Q: What does hybrid DFT (HSE06) give for Rb3Re4Se10Tl (space group #146)?
A: The computed lowest direct bandgap is 1.82 eV.